DFT results

- CH2OH on Br/Mo(110) at an Br precoverage of 6.2 atoms/nm², periodic surface cell of 1.12 square nanometres: rev-vdW-DF2 shortest bond from adsorbate C to surface Mo 2.30 Å, shortest bond from adsorbate H to surface Mo 2.12 Å, shortest bond from adsorbate O to surface Mo 2.31 Å, longest C-H bond length within the adsorbate 1.13 Å, C-O bond length within the adsorbate 1.47 Å, O-H bond length within the adsorbate 0.98 Å